Calculated properties

With rev-vdW-DF2 on r2SCAN+rVV10 geometries, we obtain for one Fe atom on free-standing monolayer 1H-MoS2 with a 21.8° tilt boundary of pentagons and heptagons, with Mo-Mo bonds (remark: not checked against measurements; leaving the opening costs more) a barrier to pass through the sheet from where it lands of 0.78 eV.
Calculations on In-doped rutile TiO2 with 1 In replacing Ti and 1 interstitial H per 8 formula units (stress-free P1 cell, most stable atomic arrangement found, axes from the ideal rutile unit cell (a ≤ b)) with r2SCAN+rVV10 (remark: not checked against measurements; from finite fields, so perhaps 2-3% low) yield an optical permittivity along a of 5.68, an optical permittivity along b of 5.70 and an optical permittivity along c of 6.50.
Calculations on an ordered monolayer of the thiol C11H24S (R-SH → RS* + ½ H2, R = undecyl) on unmodified copper (100) (2-molecule cell, 5.26 molecules/nm²) with rev-vdW-DF2 (remark: this kind of calculation missed its lab check; without the metal adatoms that real thiolates bind; such tilts were far too large) yield a mean tilt of the tails from the surface normal of 23 degrees.
Calculations on Ca2N [R-3m] (r2SCAN structure) with PBEsol (remark: without dispersion, so weakly bound layers or chains may lie too far apart) yield a ballistic conductance per area (across the (0001) plane) of 0.0819 ×10¹⁵ S/m², a ballistic conductance per area (across the (10-10) plane) of 0.288 ×10¹⁵ S/m², a ballistic conductance per area (across the (11-20) plane) of 0.290 ×10¹⁵ S/m² and a ballistic conductance per area (across the (10-11) plane) of 0.286 ×10¹⁵ S/m².
Calculations on wurtzite AlN with Li on 8.33% of the cation sites and Ti on 16.7% of the cation sites (stress-free, one quasi-random Al36Ti8Li4N48 cell) with r2SCAN+rVV10 yield a volume per cation site of 21.41 Å³, a c/a ratio of 1.571 and a mean internal parameter u of 0.3859.
With unimolecular rate theory on PBE0-D3(BJ), we obtain for gaseous Ni(iPr-dad)2 (10 Pa in 100 Pa of N2, iPr-dad: 1,4-diisopropyl-1,4-diazabutadiene) (remark: the same calculation in ωB97M-V missed its lab check on main-group rates; the fastest channel needs a change of spin, so may be far slower; a ground state's spin is unsure) a log10 of an upper bound on the total one-step unimolecular decomposition rate in s⁻¹ (100 °C) of -11.0, a log10 of an upper bound on the total one-step unimolecular decomposition rate in s⁻¹ (200 °C) of -4.6, a log10 of an upper bound on the total one-step unimolecular decomposition rate in s⁻¹ (300 °C) of -0.4, a log10 of an upper bound on the total one-step unimolecular decomposition rate in s⁻¹ (400 °C) of 2.6 and a temperature at which an upper bound on the total one-step unimolecular decomposition rate reaches 0.01 s⁻¹ of 260 °C.
With harmonic transition-state theory on r2SCAN+rVV10//rev-vdW-DF2, we obtain for the reaction SiCl3CH3* → SiCl2CH3* + Cl* on Si-terminated NiSi2(111) (remark: the same calculation in rev-vdW-DF2 missed its lab check on barriers) a log10 of the forward rate constant in s⁻¹ (200 °C) of 3.5, a log10 of the forward rate constant in s⁻¹ (300 °C) of 5.0, a log10 of the forward rate constant in s⁻¹ (400 °C) of 6.0, a log10 of the backward rate constant in s⁻¹ (300 °C, per site at unit coverages) of -3.9 and a log10 of the reaction probability per collision from the gas (300 °C) of -7.8.
Calculations on RuO4 adsorbed on a full inhibitor layer of octylphosphonic acid (bound by OctPO3H2 + NH2* → PC8H18O3* + NH3; 4.3 per nm²), less one molecule per cell, on amorphous Si3N4, surface groups: 4.3 NH2/nm² + 4.3 NH/nm² (1.16 nm² supercell) with transition-state theory on optB88-vdW//r2SCAN+rVV10 (remark: not checked against measurements; one patch of a glass that a learned potential made; the reference layer relaxed to a lower form; the slab has a lower form; with estimated vibrations) yield a Arrhenius activation energy of molecular desorption (250 °C) of 0.35 eV, a log10 of the rate constant of molecular desorption in s⁻¹ (150 °C) of 11.2, a log10 of the rate constant of molecular desorption in s⁻¹ (250 °C) of 12.0 and a log10 of the rate constant of molecular desorption in s⁻¹ (350 °C) of 12.6.
With transition-state theory with Eckart tunneling on ωB97M-V//ωB97X-D3(BJ), we obtain for the gas-phase reaction SiCl3(CH2CH2CH3) + Si(NH2)4 → SiCl2(NH2)(CH2CH2CH3) + SiCl(NH2)3 (second reactant: a molecular model of an amino group; surface modeled: silicon nitride) (remark: not checked against measurements; part of the path wasn't followed, so the barrier may be higher; another path may be far faster) a log10 of the rate constant in cm³ molecule⁻¹ s⁻¹ (100 °C, high-pressure limit) of -25.2, a log10 of the rate constant in cm³ molecule⁻¹ s⁻¹ (200 °C, high-pressure limit) of -23.2, a log10 of the rate constant in cm³ molecule⁻¹ s⁻¹ (300 °C, high-pressure limit) of -21.9 and a log10 of the rate constant in cm³ molecule⁻¹ s⁻¹ (400 °C, high-pressure limit) of -21.0.
With ωB97X-D3(BJ), we obtain for gaseous ZrMeF⁺ (doublet, cation of: fluoro(methyl)zirconium) a Hirshfeld charge on the Zr atom of 1.21 e, a Hirshfeld charge on the methyl ligand of -0.02 e, a Hirshfeld charge on the F atom of -0.19 e, a Hirshfeld spin population on the Zr atom of 0.96, a Hirshfeld spin population on the methyl ligand of 0.03 and a Hirshfeld spin population on the F atom of 0.01.
Calculations on a Ga atom (with a share of the trapped electrons; neighbours O at 1.82, 1.85 and 1.89 Å; nearest metal In at 2.89 Å; 1.63 Å from the defect) at an O vacancy (charge 0; the missing O was bonded to 2 In and 1 Ga; nearest metals Ga at 1.6 Å, In at 1.7 Å, In at 2.2 Å, Zn at 3.8 Å and In at 3.9 Å) in amorphous In-Ga-Zn oxide (In:Ga:Zn = 2:1:1) with LAK on r2SCAN geometries (remark: such values missed their lab check; a learned potential made the glass) yield a quadrupole coupling C_Q of ⁷¹Ga of 15.3 MHz and a field-gradient asymmetry η of 0.72.
With r²SCAN, we obtain for antipolar orthorhombic (Pbca) HfO2 co-doped with 3.12 cat.% La and 3.12 cat.% Nb (unstressed, disorder represented by a single Hf30LaNbO64 quasirandom cell) (remark: not checked against measurements) an energy relative to the polar Pca21 phase of -15.6 meV per formula unit.
Calculations on the gas-phase dissociation RuBr(CO)4⁺ → Ru(CO)4 + Br⁺ with ωB97M-V//ωB97X-D3(BJ) (remark: not checked against measurements) yield a dissociation energy at 0 K of 6.63 eV.
With RPBE//r2SCAN+rVV10, we obtain for the reaction iPrOH → OiPr* + H* (by O-H scission, with the H going to the surface's N; iPrOH = isopropanol) on clean TiN(100) (1.16 nm² supercell) (remark: r2SCAN+rVV10 missed its lab check on barriers; its electronic state is in doubt) an activation barrier (from the adsorbed state) of 0.49 eV and a transition-state energy (relative to the separated reactants) of 0.42 eV.
With HSE06-D3(BJ)//r2SCAN+rVV10, we obtain for tetraisopropoxohafnium adsorbed on a full inhibitor layer of acetic acid (bound by AcOH + OH* → C2H3O2* + H2O; 3.4 per nm²) on amorphous SiO2 with 4.1×10¹⁴ OH/cm² (1.45 nm² supercell) (remark: not checked against measurements; one patch of a glass that a learned potential made; the slab has a lower form) a molecular adsorption energy (negative if bound) of -1.44 eV.
With scalar-relativistic r2SCAN, we obtain for an isolated pair of neutral S and I atoms (lowest electronic state found, spin-unrestricted) an expectation value of S² (1.2 Å apart) of 0.76, an expectation value of S² (1.3 Å apart) of 0.76, an expectation value of S² (1.4 Å apart) of 0.76, an expectation value of S² (1.5 Å apart) of 0.76, an expectation value of S² (1.6 Å apart) of 0.76 and an expectation value of S² (1.8 Å apart) of 0.76.